{"compound": "Ca₃Pd₂Ge₄ (calcium palladium germanide)", "space_group": "C2/m", "method": "DFT-r2SCAN", "DOS at the Fermi level [per eV per atom]": 0.42}